Calculated properties

| formula | symmetry | functional | bulk modulus B [GPa] |
|---|---|---|---|
| Ba16Mn7GeO32 | C2/m | r²SCAN+U | 105 |
| Zr3Mn4Ge4 | Immm | r²SCAN | 110 |